{"compound": "CoNi5Al9", "space_group": "R3", "method": "PET-OMat-S (machine-learned potential)", "average volume per atom [Å3/atom]": 13.8}
{"compound": "ordered Mo0.5W0.5InO4", "space_group": "P-1", "method": "SevenNet-0 (machine-learned potential)", "average volume per atom [Å3/atom]": 12.7}
{"compound": "V4InC2As", "space_group": "P-6m2", "method": "DFT-PBEsol", "average volume per atom [Å3/atom]": 12.2}
{"compound": "BaPd2Ga", "space_group": "P63/mmc", "method": "r²SCAN+SOC", "average volume per atom [Å3/atom]": 23.7}
{"compound": "ordered Sr2SnSb0.5P1.5", "space_group": "Cm", "method": "PET-OMat-S (machine-learned potential)", "average volume per atom [Å3/atom]": 29.9}
{"compound": "CrSb3Se4S4", "space_group": "C2/m", "method": "r²SCAN+rVV10", "average volume per atom [Å3/atom]": 23.9}
{"compound": "Hf2Ti2P5", "space_group": "C2/m", "method": "PET-MAD-S 1.6 (machine-learned potential)", "average volume per atom [Å3/atom]": 17.9}
{"compound": "MnCoPt2Pd2Ni10", "space_group": "I4/mmm", "method": "DFT-PBEsol", "average volume per atom [Å3/atom]": 11.7}
{"compound": "Cu3AgAl3", "space_group": "P1", "method": "SOGGA", "average volume per atom [Å3/atom]": 13.5}
{"compound": "BaAgCuSeS", "space_group": "C2/m", "method": "BEEF-vdW", "average volume per atom [Å3/atom]": 24.4}
{"compound": "Pt2Mg3", "space_group": "C2/m", "method": "DFT-PBEsol", "average volume per atom [Å3/atom]": 18.2}
{"compound": "Ag5Cu", "space_group": "Amm2", "method": "DFT-PBEsol", "average volume per atom [Å3/atom]": 15.9}